Within r²SCAN+rVV10, tetragonal TlRb₂F₃ (space group I4/mmm, no. 139) is found to have a formation energy per atom of -2.56 eV per atom.
V6TcSi (space group Pm-3) was studied in r2SCAN, where its formation energy per atom equals -0.35 eV per atom.